DFT results

With RPBE on rescaled rev-vdW-DF2 geometries, we obtain for an adatom of chlorine on the (111)-oriented palladium surface (lowest-energy site at a coverage of 1.7 Cl/nm²) (remark: the same calculation in rev-vdW-DF2 missed its lab check on pure metals) an adsorption energy (Cl taken from gaseous HCl minus ½ H2, negative if exothermic) of -0.49 eV. Calculations on the gas-phase ion-pair formation e⁻ + AlMe2(AsH3) → AlMe(AsH3)⁺ + CH3⁻ + e⁻ with PBE0-D3(BJ)//ωB97X-D3(BJ) (remark: not checked against measurements) yield a thermochemical reaction threshold ΔE(0 K) of 8.87 eV. With rev-vdW-DF2//r2SCAN+rVV10, we obtain for an inhibitor layer of CF3COOH (bound by CF3COOH → C2OF3* + O* + ½ H2) on pristine Mo(110) (surface cell area 1.54 nm²) (remark: r2SCAN+rVV10 missed its lab check on layers' densities and losses; the first product reacted further) a saturation coverage, until sites run out or further molecules gain over 2.0 eV less than the first of 3.9 molecules per nm². With scalar-relativistic LDA, we obtain for an isolated neutral Fe–Cu atom pair (lowest-lying state found, measured from the free-atom dissociation limit) (remark: not checked against measurements) an E_int at R = 2 Å of -2.147 eV. Calculations on bis(ethylcyclopentadienyl)ruthenium adsorbed on a full inhibitor layer of ethanol (bound by EtOH + OH* → C2H5O* + H2O; 5.9 per nm²) on amorphous HfO2 surface with an OH density of 6.7 nm⁻² (surface cell area 1.19 nm²) with r2SCAN+rVV10 (remark: one patch of a glass that a learned potential made) yield a d_min(C_molecule–H_inhibitor) of 2.63 Å, a h(Ru) of the precursor above the uppermost heavy atom of the unperturbed layer of 0.5 Å and a net QTAIM (Bader) charge of the adsorbed species of 0.01 e. With HSE06 + Boltzmann transport with a constant mean free path, we obtain for LuB2C (Pbam, no. 55) (r2SCAN-relaxed structure, c < a < b) (remark: not checked against measurements) a [ρ(B) − ρ(0)]/ρ(0) (orbital, B ⊥ J, mean of three axes, Bλ = 100 T nm) of 1.2 %, a [ρ(B) − ρ(0)]/ρ(0) (orbital, B ⊥ J, mean of three axes, Bλ = 1000 T nm) of 28 %, a longitudinal orbital MR ratio [ρ(B) − ρ(0)]/ρ(0) at Bℓ = 100 T nm, three-axis mean of 0.59 % and a longitudinal orbital MR ratio [ρ(B) − ρ(0)]/ρ(0) at Bℓ = 1000 T nm, three-axis mean of 18 %. Calculations on an isolated neutral Mg–Pb atom pair (lowest electronic state found, head-on collision, vs. center-of-mass energy) with scalar-relativistic PBE0 (remark: not checked against measurements; lacks spin-orbit coupling, which matters here) yield a r_min(E = 1 eV) of 2.125 Å, a r_min(E = 3 eV) of 1.946 Å, a r_min(E = 10 eV) of 1.658 Å, a r_min(E = 30 eV) of 1.361 Å and a r_min(E = 100 eV) of 1.060 Å. With optB88-vdW//r2SCAN+rVV10, we obtain for SiH3(NSi2H6) adsorbed on H/Si(100)-(2×1) at one H per dimer atom (surface cell area 1.18 nm²) (remark: not checked against measurements) a molecular adsorption energy (negative if bound) of -0.58 eV. Calculations on V_O with 2 added H near the a-HfO2/a-InGaZn4O7 interface (0.9 angstroms inside the InGaZn4O7 (amorphous) from interface 2) with r2SCAN (remark: one site in one model; a metastable level in HSE06; the glass itself may hold the carrier; the passivant doesn't stay bonded at the defect; the defect moves or rebonds away from this site; includes a wider rearrangement of the stack; its depth differs with its charge; the same calculation in HSE06 missed its lab check) yield an ε(+3/+2) − E_VBM, a-InGaZn4O7 of 0.29 eV. Calculations on the (P_Si–B_Si) defect complex in β-silicon nitride (charge +1, spin 1/2, about C1 symmetry, nucleus: Si with 4 N at 1.72 to 1.82 Å, 1.82 Å from the atom with the most spin) with r2SCAN on HSE06 geometries (remark: the isotropic part lacks core polarization) yield a Fermi-contact hyperfine coupling a for silicon-29 of 25.3 MHz and a b(²⁹Si) (A∥ = a + 2b) of 0.33 MHz. Calculations on HCl attack on a Si(OH)3-OSi(OH)3 cluster representing SiO2 with Si–O bond rupture in aqueous medium (3 more waters included explicitly, 1 mol dm⁻³ etchant with its components already associated, proceeds associatively) with PBE0-D3(BJ)/SMD//B3LYP-D4 (remark: this method missed its lab check) yield a Gibbs free energy of activation ΔG‡ at 25 °C for the greatest climb from the reactants or any previously reached minimum of 92.5 kJ/mol and a log10 of the Eyring rate constant per bond (s⁻¹) at 25 °C and 1 M preassociated etchant of -3.4. Calculations on wurtzite-type AlN with indium substituted on 16.7% of the cation sites ((0001)-oriented film at +2% biaxial strain, single Al40In8N48 special quasirandom structure, monodomain) with r2SCAN+rVV10 (remark: not checked against measurements) yield an elastic constant C11 of 332 GPa, an elastic constant C12 of 109 GPa, an elastic constant C13 of 103 GPa, an elastic constant C33 of 310 GPa and an elastic constant C44 of 110 GPa.